Simulation summary

DFT (r2SCAN) run on rhombohedral La5NS4 in R-3m, (11-20) surface plane, 7.9 Å film finished: surface energy = 1.1 J/m2
vdW-DF-C09 run on tetragonal Mn4CaGe6 in I-42m, (001) surface plane, 13.1 Å film (remark: doubtful: it includes the strain energy of another functional's geometry) finished: surface energy = 1.7 J/m2
PET-OMat-S (machine-learned potential) run on Au3In2Sb in Cmcm, (010) surface, 3.7 Å film finished: surface energy = 0.4 J/m2
HISS run on YCu4Al2 in I4/mmm, (101) surface, 4.0 Å film (remark: doubtful: it includes the strain energy of another functional's geometry) finished: surface energy = 1.5 J/m2
MACE-MPA-0 (machine-learned potential) run on monoclinic Pd2Ba3Ge4 in C2/m, (110) surface plane, 11.9 Å film finished: surface energy = 0.6 J/m2
PET-OMat-S (machine-learned potential) run on orthorhombic Rh3Mn2Ge in Cmmm, (010) surface plane, 6.4 Å film finished: surface energy = 1.4 J/m2
rev-vdW-DF2 run on Zr2AuZn in P4/mmm, (110) surface, 8.7 Å film (remark: doubtful: it includes the strain energy of another functional's geometry) finished: surface energy = 1.7 J/m2
DFT (LDA) run on Mg8In3 in C2/m, (100) surface, 4.8 Å film (remark: doubtful: it includes the strain energy of another functional's geometry) finished: surface energy = 0.8 J/m2
MACE-MPA-0 (machine-learned potential) run on orthorhombic Al5Cu2CoRh2 in Amm2, (010) surface plane, 8.3 Å film finished: surface energy = 1.5 J/m2
MACE-MPA-0 (machine-learned potential) run on orthorhombic TiHfSi in Pnma, (010) surface plane, 7.3 Å film finished: surface energy = 2.1 J/m2
DFT (r2SCAN) run on monoclinic GaPt3Fe in C2/c, (010) surface plane, 21.7 Å film finished: surface energy = 1.9 J/m2
r²SCAN+rVV10 run on trigonal FeV2 in P-3m1, (10-10) surface plane, 14.0 Å film finished: surface energy = 3.7 J/m2
MACE-MPA-0 (machine-learned potential) run on tetragonal W4VSi3 in I4/mcm, (101) surface plane, 6.4 Å film finished: surface energy = 2.3 J/m2
TM run on orthorhombic NiCo4 in Immm, (010) surface plane, 7.0 Å film (remark: doubtful: it includes the strain energy of another functional's geometry) finished: surface energy = 3.1 J/m2
DFT (r2SCAN) run on orthorhombic Bi2MgSr2 in Cmc2_1, (110) surface plane, 4.7 Å film finished: surface energy = 0.6 J/m2
DFT (LDA) run on Hg3Se2Te in Cc, (010) surface, 20.0 Å film (remark: doubtful: it includes the strain energy of another functional's geometry) finished: surface energy = 0.3 J/m2